Within r²SCAN, BBi3S6 (space group Cmc21, No. 36) is found to have an effective mass of electrons of 0.37 mₑ.
Within r²SCAN, Hf4Zn3Ga (space group Pmm2) is found to have an E_f of -0.31 eV atom⁻¹.
Within r2SCAN+U+rVV10, Al2Br2I6Mn (space group C2/m, No. 12) is found to have an E_f of -0.88 eV atom⁻¹.
In2IrRh (space group Pmmm, No. 47) was studied in HSE, where its theoretical E_g equals 0.00 eV.
LuTaO4 (space group I41/a) was studied in r²SCAN, where its oxygen 2p occupation number per atom equals 4.9 and its O 2p-band center vs. VBM (occupied states) equals -2.33 eV.
MgNa2S6Sn2 (space group C2/m, No. 12) was studied in r²SCAN, where its effective mass of electrons equals 0.78 mₑ.
K2BaZn2O4 (space group C2/m) was studied in r²SCAN, where its conduction-band effective mass at 20° from [101] equals 0.33 mₑ, its m_e* along b equals 0.51 mₑ and its electron effective mass along [10−1] equals 0.53 mₑ.
Within r2SCAN+rVV10, CsPuBr5 (space group P-1) is found to have a Br 4p-band center vs. VBM (occupied states) of -1.56 eV.
barium hexafluorophosphate (space group P1, No. 1) was studied in HSE, where its theoretical min. direct gap equals 10.07 eV and its theoretical SOC-corrected band gap equals 10.04 eV.
Within r²SCAN, Au4Ga3 (space group I4/mmm, No. 139) is found to have a volume of 17.4 Å³/atom.
Within r2SCAN+U, Co5MgO28P8 (space group P1, No. 1) is found to have a theoretical min. direct gap of 0.38 eV.
Within r²SCAN, ScNiRhGe3 (space group I4/mmm) is found to have an E_f of -0.60 eV atom⁻¹.